DFT results

formula & space group & system & method & 4-phonon to total scattering rate ratio for heat-carrying modes (phonon BTE, r2SCAN, 300 K) [%] & Λ at κ$_{cum}$/κ$_{L}$ = 0.5 (r2SCAN phonon BTE, 300 K) [nm] \\
\hline
VO & Pmmn & temperature: 300 & r2SCAN meta-GGA & 5.9 & 54.0 \\
VS & Pmmn & temperature: 300, grain: 20 & r2SCAN meta-GGA & 9.8 & 28.8 \\
Sc$_{7}$As$_{3}$Se$_{6}$ & P4/mmm, No. 123 & temperature: 300 & r2SCAN meta-GGA & 8.1 & 47.1 \\
magnesium tantalum vanadium oxide Mg$_{2}$Ta$_{2}$V$_{2}$O$_{9}$ & P-3c1, No. 165 & temperature: 300 & r2SCAN meta-GGA & 3.7 & 67.5 \\
potassium thallium aluminum oxide KTlAl$_{2}$O$_{4}$ & Pbca, No. 61 & temperature: 300 & r2SCAN meta-GGA & 19.5 & 1.1 \\
intermetallic Ca$_{2}$CdBi$_{2}$ & Pm, No. 6 & temperature: 300 & r2SCAN meta-GGA & 11.0 & 20.5 \\
yttrium aluminum oxide Y$_{4}$Al$_{2}$O$_{9}$ & P2$_{1}$/c, No. 14 & temperature: 300 & r2SCAN meta-GGA & 12.9 & 36.1 \\
copper manganese sulfide Cu$_{2}$MnS$_{2}$ & C2, No. 5 & temperature: 300 & r2SCAN meta-GGA & 20.4 & 23.8 \\